compound, symmetry, system, functional, result, expt.
Mn2Al2Si, P4/nmm, -, DFT-r2SCAN, elastic shear modulus 82 GPa; tensile modulus 203 GPa, -
ordered WGe0.5Si1.5, P4/nmm, -, DFT-r2SCAN, ρ 10.50 g/cc; decomposition energy (negative if stable) 42 meV atom⁻¹; crystal binding energy relative to isolated atoms 5.83 eV atom⁻¹; total DOS at the Fermi energy 0.07 per eV per atom, -
Ba2P, R-3m, (0001) surface, RPBE, RPBE molecular adsorption energy of N2 -0.51 eV, -
wurtzite ZnO, P63mc, -, DFT-HSE06, theoretical Eg^dir 2.53 eV, "band gap 3.44 eV (0 K, direct)"
Rb4Sn2Te7, C2, -, r2SCAN+rVV10, formation energy -0.76 eV atom⁻¹, -
DyRh2B2(116) surface, I4/mmm, -, DFT-r2SCAN, WF 3.75 eV, -
ZrTaRu2(331) surface, Fm-3m, -, DFT-r2SCAN, surface energy σ 2.17 J/m^2, -
ScClF2, Cmcm, -, DD-RSH-CAM, theoretical fundamental gap at the DD-RSH-CAM level 8.07 eV, -
δ-Pd2Al3, -, -, DFT-r2SCAN, bulk modulus K 142 GPa, -
TlIn3(OH)8F4(1-11) surface, P-1, -, r2SCAN+rVV10, depth of the valence band maximum below the vacuum level in semilocal DFT 7.24 eV; depth of the conduction band minimum below the vacuum level in semilocal DFT 4.67 eV, -
D019 Co3Pt, -, -, DFT-r2SCAN, maximum magnetic moment on an individual atom 2.05 Bohr magnetons; saturation magnetisation μ_0M_s 1.47 T; abs(P(EF)) 43 %; energy by which FM order is favored over the best competing order 98 meV per magnetic atom, saturation magnetisation 1.382 T (hexagonal)
V11Se16, P-1, -, DFT-PBEsol, theoretical bandgap energy 0.00 eV, -